First-principles data

intermetallic TiRuNiZn (No. 47), fixed ScRuNiZn cell by vdW-DF (remark: doubtful) → N(E) within ~0.2 eV of E<sub>F</sub> 0.283 states/eV per atom
Ag<sub>2</sub>CuSbTe<sub>4</sub> (No. 121) by r2SCAN+SOC → N(E) within ~0.2 eV of E<sub>F</sub> 0.302 states/eV per atom
TiN (P-62m) by HSE06 hybrid DFT → N(E) within ~0.2 eV of E<sub>F</sub> 0.400 states/eV per atom
LaNiGe (lanthanum nickel germanide) (No. 129) by DFT (PBEsol) → N(E) within ~0.2 eV of E<sub>F</sub> 0.843 states/eV per atom, elastic modulus C<sub>11</sub> 138.8 GPa, elastic modulus C<sub>12</sub> 49.96 GPa, elastic modulus C<sub>13</sub> 42.47 GPa, elastic modulus C<sub>33</sub> 95.55 GPa, elastic modulus C<sub>44</sub> -5.07 GPa